First-principles data

Crystal; Space group; Case; Theory; Remark; Result
AlN(10-10), with one OH on each top Al and one H on each top N; -; "gain peak (mostly the rock of CH3 bonded to N; the higher in wavenumber of 2 such) in the infrared difference spectrum (after less before, reacting groups only, field normal to the surface, 20 cm-1 line width) of the step O-H* + Hf(NMe2)4 → O-Hf(NMe2)3* + HNMe2, 0.9 nm² cell"; r2SCAN+rVV10; "noisy force constants; the product may have lower forms"; harmonic frequency 1273 cm-1
otherwise clean Si(001)-2×1; -; "band of the bend of SiH bonded to two Si and Sn (the higher in wavenumber of 2 such; one mode per cell) at the reacting site before the step H* + H* → H2(g) (at the two atoms of one dimer (Si-H and Sn-H)), 2.4 nm² cell"; rev-vdW-DF2; -; harmonic frequency 600 cm-1
fluorinated α-Al2O3(0001), with 15.3 bridging F per nm²; -; "band of the Al-F stretch of F bonded to two Al (mixed with the symmetric Al-F stretch of F bonded to two Al; motion of the slab's own bonds; 20 modes per cell), 1.4 nm² per periodic cell"; r2SCAN+rVV10; such values missed their lab check in r2SCAN+rVV10; intensity-weighted average harmonic wavenumber 651 cm-1
α-cristobalite SiO2(101) with 4.9 single silanols per nm²; -; "band of the O-C stretch of CH2 bonded to C and O (mixed with the skeletal bend at CH2 bonded to C and O; rock of CH2 bonded to C and O; the lower in wavenumber of 2 such; one mode per cell) at the reacting site after the step O-HfCl3* + glycol → O-HfCl2(OCH2CH2OH)* + HCl (earlier: HfCl4 binds at O-H and loses Cl as HCl), 1.6 nm² cell"; rev-vdW-DF2; "such values missed their lab check in r2SCAN+rVV10; the product may have lower forms"; harmonic frequency 994 cm-1
2H-MoS2; P6_3/mmc; C_S-N_S complex, 2H polytype, at the measured lattice, charge -1, C3v symmetry, local vibrational mode: the 4th highest of 4, mostly of atoms other than the defect's N and C, in a phonon gap; DFT-r2SCAN; its lab check passed, but had no case like this; "harmonic vibrational frequency 248 cm-1; harmonic LVM frequency (defect carbon as ¹³C instead of ¹²C) 247 cm-1"
clean (110) surface of molybdenum; -; "band of the antisymmetric C-H stretch of CH3 bonded to three Mo (the lower in wavenumber of 2 such; one mode per cell) at the reacting site before the step Me* + H* → CH4 (earlier: CH4 dissociates at a bond to H), 1.1 nm² per periodic cell"; r2SCAN+rVV10; such values missed their lab check in r2SCAN+rVV10; "harmonic frequency 2787 cm-1; anharmonic frequency (Morse estimate) 2637 cm-1; harmonic frequency with H replaced by D 2054 cm-1"
clean (0001) surface of ruthenium; -; "band of the rock of CH3 bonded to N (mixed with the antisymmetric N-C stretch of CH3 bonded to N; the 2nd highest in wavenumber of 3 such; 6 modes per cell) at the reacting site after the step Ti(NMe2)4 → Ti(NMe2)3* + NMe2*, 1.0 nm² per periodic cell"; r2SCAN+rVV10; "such values missed their lab check in r2SCAN+rVV10; the product may have lower forms"; "intensity-weighted average harmonic wavenumber 1137 cm-1; harmonic frequency with H replaced by D 952 cm-1"
cubic Y2O3; Ia-3; F_O-Si_Y complex, charge +2, C1 symmetry, local vibrational mode: the 2nd highest of 4; PBEsol at r2SCAN's lattice; its lab check passed, but had no case like this; harmonic vibrational frequency 753 cm-1
clean (111) surface of iridium; -; "band of the rock of CH3 bonded to N (the 3rd highest in wavenumber of 3 such; one mode per cell) at the reacting site after the step SiMe3* → SiMe2* + Me* (earlier: SiMe3(NMe2) dissociates at its bond to NMe2), 1.0 nm² per periodic cell"; rev-vdW-DF2; "such values missed their lab check in r2SCAN+rVV10; the product may have lower forms"; harmonic frequency 1042 cm-1
MgO; -; N_O-Ti_Mg complex, charge +1, C4v symmetry, local vibrational mode: the only one, mainly a stretch of Ti-N; DFT-r2SCAN; its lab check passed, but had no case like this; "harmonic vibrational frequency 831 cm-1; harmonic vibrational frequency with the defect's ¹⁴N replaced by ¹⁵N 811 cm-1; harmonic ω, ⁴⁸Ti→⁴⁶Ti at a Ti 1.81 Å from the defect N 834 cm-1"
OH/NH-terminated β-Si3N4(0001) (6.0 OH nm⁻², 6.0 NH nm⁻²); -; band of the Si-O stretch of O bonded to Hf and Si (one mode per cell) at the reacting site after the step O-H* + Hf(NMe2)4 → O-Hf(NMe2)3* + HNMe2, 1.5 nm² per periodic cell; rev-vdW-DF2; "such values missed their lab check in r2SCAN+rVV10; the product may have lower forms"; harmonic frequency 972 cm-1
bare (110) surface of rutile TiO2; -; "band of the skeletal bend at Ti bonded to six O (mixed with the symmetric Hf-O stretch of O bonded to Hf and two Ti; one mode per cell) at the reacting site after the step HfCl4 → HfCl3* + Cl*, 1.1 nm² per periodic cell"; rev-vdW-DF2; "such values missed their lab check in r2SCAN+rVV10; the product may have lower forms"; harmonic frequency 690 cm-1